Computed values

Sn3Cu3Pd4Ni2 (P3m1), in the unit cell of Ni2Ag4Cu3Sn3 by LDA => N(E) within ~0.4 eV of EF 0.585 states/eV per atom
Ni5Mn2Si (Pbam) by PBEsol => N(E) within ~0.4 eV of EF 0.615 states/eV per atom, spin polarization near EF -16.55 %, highest spin moment of any atom 3.304 Bohr magnetons
AuUCsS3 (Cmcm) by PBEsol => N(E) within ~0.4 eV of EF 0.963 states/eV per atom, spin polarization near EF 98.30 %
CdV4O10 (Amm2), [001] axis strained by +1.5%, remaining dimensions unchanged by PBEsol => N(E) within ~0.4 eV of EF 0.243 states/eV per atom, spin polarization near EF 83.68 %, highest spin moment of any atom 0.544 Bohr magnetons, energy difference ΔE with respect to the unstrained lattice 0.580 meV per atom, σ (uniaxial, tension positive) 0.881 GPa
Re7Nb6 (R-3m) by PBEsol => N(E) within ~0.4 eV of EF 0.964 states/eV per atom
Al2TiLa3O9 (P-3m1), at 6 GPa by EV93 => N(E) within ~0.4 eV of EF 0.325 states/eV per atom, spin polarization near EF 60.65 %, highest spin moment of any atom 0.663 Bohr magnetons
Ga2Co4FeMn (R3m), R3m ordering, 75% unlike pairs by PBEsol => N(E) within ~0.4 eV of EF 0.568 states/eV per atom, spin polarization near EF 28.24 %, highest spin moment of any atom 2.787 Bohr magnetons, energy difference ΔE with respect to the R-3m arrangement having 100% dissimilar-atom pairs 24.45 meV per atom
Pt3Ni5Ge3Si5 (Cm), at 9 GPa by r2SCAN => N(E) within ~0.4 eV of EF 0.282 states/eV per atom
AuRhTa12Sb2 (Pmm2), (001) in-plane biaxial strain of +1.6%, no out-of-plane cell relaxation by r2SCAN+SOC => N(E) within ~0.4 eV of EF 0.758 states/eV per atom, energy difference ΔE with respect to the unstrained lattice 14.02 meV per atom, direction-averaged in-plane stress σip (positive for tension) 7.563 GPa
MoZrSi (Pnma), +2% biaxial strain parallel to (100) by GAM => N(E) within ~0.4 eV of EF 0.492 states/eV per atom, energy difference ΔE with respect to the unstrained lattice 14.59 meV per atom, direction-averaged in-plane stress σip (positive for tension) 7.602 GPa
Au6In5Bi (R32), +1.5% uniaxial strain along [1-100] by HSE12 => N(E) within ~0.4 eV of EF 0.296 states/eV per atom, energy difference ΔE with respect to the unstrained lattice 0.218 meV per atom, σ (uniaxial, tension positive) 0.351 GPa
Mo6HfP4 (P-6m2), at 6 GPa by r2SCAN+SOC => N(E) within ~0.4 eV of EF 0.606 states/eV per atom